Computed values

Compound, Space group, Functional, Result
Sr2CaLaIr, P4/mmm, HSE06 hybrid DFT, calculated band gap 0.00 eV
GaAlSTeSe, P1, GGA-PBEsol, E_f -0.61 eV per atom